DFT results

DD-RSH-CAM predicts that trigonal Si31C33 (P3m1, #156) has a calculated band gap of 2.76 eV.